Calculations on an O atom (bonded to 1 In and 3 Zn; 2.92 Å from the defect) at an O vacancy (charge +2; the missing O was bonded to 1 In, 1 Ga and 1 Zn; nearest metals Zn at 2.4 Å, In at 2.5 Å, Ga at 2.7 Å, Zn at 3.0 Å and In at 3.2 Å) in underdense amorphous InGaZnO4 of density 5.53 g/cm³ with r²SCAN (remark: such values missed their lab check; a learned potential made the glass) yield a ¹⁷O quadrupolar coupling constant C_Q of 2.94 MHz and an electric field gradient asymmetry parameter of 0.66.